First-principles data

| formula | functional | remark | log10 of an upper bound on the fraction of collisions that lead to reaction at 100 °C in the high-pressure limit | log10 of an upper bound on the fraction of collisions that lead to reaction at 200 °C in the high-pressure limit | log10 of an upper bound on the fraction of collisions that lead to reaction at 300 °C in the high-pressure limit | log10 of an upper bound on the fraction of collisions that lead to reaction at 400 °C in the high-pressure limit |
|---|---|---|---|---|---|---|
| Zr(CH3)3Cl + Al(CH3)3 → Zr(CH3)4 + Al(CH3)2Cl (gas-phase ligand exchange) | collision-limit rate theory on ωB97M-V//ωB97X-D3(BJ) | not checked against measurements; no saddle was found, and the real rate may be far lower | -5.4 | -4.1 | -3.3 | -2.7 |